compound; space group; case; functional; remark; result
4H-silicon carbide; -; C_Si–Cl_C center; r2SCAN; "C_Si–Cl_C(-1) can rearrange into a lower defect; C_Si–Cl_C can rearrange into a lower defect"; binding energy of the complex (positive = bound) for C_Si^0 + Cl_C^- ⇌ (C_Si–Cl_C)^- 2.41 eV
Li7NbO6; R3; Nb on Li's site, site 3a at 0 0 0; r²SCAN with HSE06 band edges; The perfect crystal gains by a distortion that a defect or a carrier set off in another calculation, so it is probably unstable at 0 K, and these numbers are for the undistorted form; unpaired-spin count for q = -2 0.00
Ga7BN8; Cm; Si_Ga center, crystallographic site 2a located at 0.52, 0, 0.0; DD-RSH-CAM; -; "(+/0) donor level above the valence band 3.82 eV; (+/0) donor level below the conduction band 0.03 eV"
rutile nickel(II) fluoride(1 0 0); P4_2/mnm; F termination above Ni, from the bulk band edges; HSE06; -; VBM depth below vacuum 9.57 eV
cubic zinc sulphide; -; Fe_Zn center; r²SCAN with HSE06 band edges; -; "zero-phonon line for electron capture in charge state +1 2.28 eV; reorganization energy for electron capture by the q = +1 defect 0.27 eV; mean energy of the phonons coupled to electron capture by a center of charge +1 31 meV; Huang–Rhys factor (lower bound) for electron capture in the +1 charge state 8.8; classical barrier for electron capture by multiphonon emission at a center of charge +1 3.69 eV; peak photon energy emitted if electron capture by the +1 charge state is radiative 2.01 eV"
(As0.9Sb0.1)2Te3; R-3m; substitutionally disordered alloy; r²SCAN+rVV10; -; atomic volume 29.1 A^3/atom
sulvanite-type copper vanadium telluride; -; Sb_Te center; r²SCAN+rVV10 with HSE06 band edges; -; "unpaired-spin count for q = 0 1; unpaired-spin count for q = -1 0.00"
Nb2Sr3O8(0001); R-3m; Sr termination above 3 O, from the bulk band edges; r2SCAN; -; VBM depth below vacuum 4.50 eV
AuTa14S2; R-3; V_Au^0 center, Au-rich growth conditions; r2SCAN; ends as Ta on Au's site beside a vacancy of Ta; formation enthalpy 3.86 eV
YRbS2(10-11); R-3m; half a layer of Rb termination above S; r²SCAN+rVV10; -; outward relaxation of surface Rb atoms relative to the slab center 0.24 angstrom
MnSrSbF(1 0 1); P4/nmm; Sr termination above MnF; r2SCAN; -; surface energy σ 0.70 J/m^2
yttrium molybdate; P-42_1m; Mg_Y center; HSE06; -; "(+/-) transition level above the valence band 1.14 eV; (+/-) transition level below the conduction band 3.89 eV"